Calculated properties

AlN, complex of hafnium incorporated on the aluminum sublattice and hydrogen at an interstitial site, lowest-energy configuration for each charge state | DFT-HSE06 (remark: the pair may not be bound; not checked against measurements) | E_f(strained) − E_f(unstrained) for q = +2 at EF = E_VBM, hydrostatic ΔV/V0 = -1.5%: 203 meV | E_f(strained) − E_f(unstrained) for q = +2 at EF = E_VBM, hydrostatic ΔV/V0 = +1.5%: -197 meV | E_form(ε_biax = -2%) − E_form(ε_biax = 0), (001) plane, q = +2, EF = EV: 146 meV | E_form(ε_biax = +2%) − E_form(ε_biax = 0), (001) plane, q = +2, EF = EV: -147 meV | ΔE_form (-1% strain, uniaxial stress ∥ [100], q = +2, EF at VBM, most stable orientation): 13 meV | ΔE_form (+1% strain, uniaxial stress ∥ [100], q = +2, EF at VBM, most stable orientation): -27 meV
alpha-Al2O3 [R-3c], F on O's site next to La on Al's site, in its lowest form at each charge | DFT-HSE06 (remark: not checked against measurements) | E_f(strained) − E_f(unstrained) for q = +1 at EF = E_VBM, hydrostatic ΔV/V0 = -1.5%: 467 meV | E_f(strained) − E_f(unstrained) for q = +1 at EF = E_VBM, hydrostatic ΔV/V0 = +1.5%: -458 meV | E_form(ε_biax = -2%) − E_form(ε_biax = 0), (001) plane, q = +1, EF = EV: 1351 meV | E_form(ε_biax = +2%) − E_form(ε_biax = 0), (001) plane, q = +1, EF = EV: -1064 meV | ΔE_form (-1% strain, uniaxial stress ∥ [100], q = +1, EF at VBM, most stable orientation): 218 meV | ΔE_form (+1% strain, uniaxial stress ∥ [100], q = +1, EF at VBM, most stable orientation): -203 meV
monoclinic HfO2, complex of aluminum incorporated on the hafnium sublattice and tin incorporated on the hafnium sublattice, lowest-energy configuration for each charge state | DFT-HSE06 (remark: not checked against measurements) | E_f(strained) − E_f(unstrained) for q = -3 at EF = E_VBM, hydrostatic ΔV/V0 = -1.5%: 248 meV | E_f(strained) − E_f(unstrained) for q = -3 at EF = E_VBM, hydrostatic ΔV/V0 = +1.5%: -201 meV | E_form(ε_biax = -2%) − E_form(ε_biax = 0), (001) plane, q = -3, EF = EV: 351 meV | E_form(ε_biax = +2%) − E_form(ε_biax = 0), (001) plane, q = -3, EF = EV: -358 meV | ΔE^f (q = -3, EF = Ev, σ ∥ [100], ε = -1%): 198 meV | ΔE^f (q = -3, EF = Ev, σ ∥ [100], ε = +1%): -200 meV